Simulation summary

aqueous-phase ring-opening Si–O cleavage by HF at the Si(OH)<sub>2</sub>-O linkage of Si(OH)<sub>2</sub>O(SiH<sub>2</sub>O)<sub>2</sub> (a cluster model of strained SiO<sub>2</sub>), 3 added explicit waters, c(etchant) = 1 mol/L, along the associative path; PBE0-D3(BJ)/SMD//B3LYP-D4 (remark: this method missed its lab check; the change with temperature is unreliable); log10(k<sub>Eyring</sub>/s⁻¹) per bond at 80 °C with 1 mol/L etchant: 3.4
gaseous PPhCl2, name: dichloro(phenyl)phosphine; PBE0-D3(BJ)//ωB97X-D3(BJ) (remark: not checked against measurements); vertical IE: 9.24 eV; adiabatic ionization energy (AIE): 8.41 eV; EA (vertical): 0.23 eV; adiabatic electron affinity: 1.16 eV; E(neutral) − E(anion) at the anion's equilibrium geometry: 3.48 eV
β-Ga<sub>2</sub>O<sub>3</sub> (C2/m) with substitutional Zr_Ga at a concentration of 3.2×10²¹ cm⁻³ (8.33% of Ga sites), neutral dopants periodically arranged on sites with 6-fold oxygen coordination, undoped lattice constants from r2SCAN, SOC omitted; TASK on r2SCAN geometries (remark: the same calculation in HSE06 missed its lab check; dopant states pin the Fermi level, so the carrier count is an estimate); BM shift (undoped host, RBA, same electron density n): 1.652 eV; optical effective mass of the undoped host in the rigid-band approximation at the same electron concentration: 0.561 m_e; unscreened plasmon energy of the undoped host at matched electron density in the rigid-band approximation (RBA): 2.51 eV
AlN (P6<sub>3</sub>mc), substitutional Sb on the Al site at the (10-10) IDB*, q = 0; r²SCAN; Bader charge of Sb at the site nearest the fault plane: 1.54 e; distance between antimony and its closest atom, for Sb on the site nearest the fault plane: 2.143 Å; QTAIM charge of Sb at a site remote from the fault: 1.49 e; shortest bond length of Sb in the bulk-like region away from the fault: 2.08 Å; V<sub>rel</sub> (far from the fault): 12.1 Å^3
subsurface interstitial H under the stepped Ir(211) surface, 1.4 H atoms/nm², most stable site up to 2.15 Å deep; rev-vdW-DF2; height h of H above the top atoms of the bare surface: -1.68 Å; minimum H–Ir interatomic distance: 1.76 Å; Bader charge of the hydrogen atom: -0.06 e
reactant complex of the gas-phase oxidative addition Pt(CH3)2(cod) + HCl → PtH(CH3)2(cod)Cl, singlet; cod: 1,5-cyclooctadiene; r2SCAN-D4//ωB97X-D3(BJ) (remark: not checked against measurements); enthalpy relative to the separated reactants at 298 K: -33.4 kJ mol⁻¹
zirconium-doped wurtzite AlN (6.25% of the cation sites) with 2.08% compensating cation vacancies, (0001)-oriented film at 0% biaxial strain, single Al<sub>44</sub>Zr<sub>3</sub>N<sub>48</sub> special quasirandom structure, monodomain; r2SCAN+rVV10; clamped-ion e33: -0.42 C/m²; internal-strain term of e33: 2.51 C/m²; unrelaxed-ion elastic constant C33: 443 GPa
gaseous GeClI2, name: chlorodiiodogermyl radical; r2SCAN-D4//ωB97X-D3(BJ) (remark: not checked against measurements); vertical IE: 8.59 eV; adiabatic ionization energy (AIE): 7.93 eV; adiabatic electron affinity: 3.66 eV
unsupported (0001) slab of corundum-type α-Al<sub>2</sub>O<sub>3</sub> (space group R-3c) containing 7 cation layers, indexed on a 4.8 × 4.8 × 13.0 Å cell, 2×2 cell, bare, doped with 1 Y for Al per 78 Å² cell, dopants in the outermost cation layer; PBEsol on r2SCAN+rVV10 geometries (remark: the same calculation in r2SCAN+rVV10 missed its lab check); dopant segregation energy E<sub>seg</sub> referenced to the film's middle layers (negative when segregation is favoured): -2.032 eV per Y
InGaZnO<sub>4</sub> (amorphous), Ga atom (bonded to 5 O; 3.24 Å from the defect) at an O vacancy (charge 0; the missing O was bonded to 2 Ga and 1 Zn; nearest metals Ga at 2.3 Å, Zn at 2.7 Å, Ga at 3.1 Å, Ga at 3.2 Å and Zn at 3.5 Å); HSE06 on r2SCAN geometries (remark: such values missed their lab check; a learned potential made the glass; includes a lasting rearrangement of the glass; the sign means little, as η is near 1); ⁷¹Ga quadrupolar coupling constant C_Q: 11.4 MHz
amorphous In-Ga-Zn-O (In:Ga:Zn = 2:2:1), O atom (bonded to 1 In and 2 Ga; 2.78 Å from the defect) at interstitial H (charge -1; as a hydroxyl; nearest metals Zn at 2.5 Å, Ga at 2.5 Å, In at 2.8 Å, Zn at 2.8 Å and In at 3.0 Å); r²SCAN (remark: not checked against measurements; a learned potential made the glass; metals trap two of the electrons, and in HSE06 such forms are almost never as stable as charge +1; without the cell's charged background, about 0.2 eV higher per unit of positive charge; with the core hole its sign may differ); initial-state O 1s core-level shift (CLS) from the mean O binding energy in the defect-free film: 0.13 eV; initial-state O 1s core-level binding energy shift relative to the same atom in the defect-free structure: -0.06 eV
reaction of the OH⁻ anion with In(OH)<sub>2</sub>(H<sub>2</sub>O)–PH<sub>2</sub> (model compound for InP) that cleaves the In–P linkage in water, hydrolysis in 1 M etchant with 3 extra explicit solvent waters; ωB97M-V/SMD//B3LYP-D4 (remark: this method missed its lab check; includes the metal's uptake of water; the metal may hold too few waters); Gibbs free energy of the reactant complex relative to the separated reactants at 25 °C: -37.0 kJ mol⁻¹; ΔG‡ of the first step (concerted In–O formation and In–P cleavage) measured from the separated reactants at 25 °C: 78.8 kJ mol⁻¹; Gibbs energy of the intermediate relative to the separated reactants (with the bond broken and no new group other than water on the metal, 25 °C): 61.4 kJ/mol; ΔG of TS2 vs. separated reactants (H transfer, 25 °C): 64.9 kJ mol⁻¹; free energy of the product complex with respect to the isolated reactants at 25 °C: -6.0 kJ mol⁻¹
Si, Ge<sub>Si</sub>-Ge<sub>Si</sub>, charge 0, atom: Ge with 3 Si at 2.39 Å and 1 Ge at 2.43 Å, part of the defect; PBEsol ΔSCF on r2SCAN geometries (remark: such values missed their lab check; one k-point can split like atoms by about 0.3 eV); ΔE<sub>B</sub>(Ge 2p) relative to Ge_Si (q = 0): 0.00 eV
reactant complex of the gas-phase ligand exchange Al(CH3CH(CH3)O)(CH3)2 + Zn(C2H5)2 → Al(CH3CH(CH3)O)(C2H5)(CH3) + Zn(C2H5)(CH3), spin singlet; PBE0-D3(BJ)//ωB97X-D3(BJ) (remark: not checked against measurements); enthalpy relative to the separated reactants at 298 K: -88.4 kJ mol⁻¹
amorphous In-Ga-Zn-O (In:Ga:Zn = 4:1:1), O atom (neighbours Ga at 1.83 Å (which has 4 O), In at 2.10 Å (5 O), In at 2.14 Å (5 O)), undefected host, quenched structure no. 2, broadening width 1 eV, energies corrected to reproduce the experimental peak in ZnO; r2SCAN with half a core hole (remark: not checked against measurements; a learned potential made the glass); oxygen K-edge photoabsorption cross section at peak 1 of 2: 0.67 Mb; σ<sub>peak</sub> (O K-edge, 2nd of 2 peaks): 1.10 Mb
hydroxylated β-Ga<sub>2</sub>O<sub>3</sub>(010) with 5.8 terminal and 5.8 bridging OH/nm², reaction O-H* + MoO2Cl2 → O-MoO2Cl* + HCl (first ligand exchange), 1.37 nm² slab cell; transition-state theory on RPBE//r2SCAN+rVV10 (remark: r2SCAN+rVV10 missed its lab check on barriers; a higher saddle may lie on the way); common logarithm of the barrier-crossing frequency per free site, in s⁻¹, from the gas at 1 Torr and 300 °C: -7.1; common logarithm of the barrier-crossing frequency per free site, in s⁻¹, from the gas at 1 Torr and 400 °C: -6.0